Calculated properties

amorphous SiO2 with 4.1 OH per nm², MoCl5 adsorbed on a full inhibitor layer of pivalic acid (bound by tBuCOOH + OH* → C5H9O2* + H2O; 2.8 per nm²), less one molecule per cell,, 1.45 nm² cell | r²SCAN+rVV10 (remark: one patch of a glass that a learned potential made; the slab has a lower form) | shortest distance from the molecule's Cl to the surface's H 2.19 Å | shortest distance from the molecule's Mo to an inhibitor's O 2.13 Å | height of the precursor's Mo above the undisturbed layer's top heavy atom -1.3 Å | net Bader charge of the adsorbed molecule -0.09 e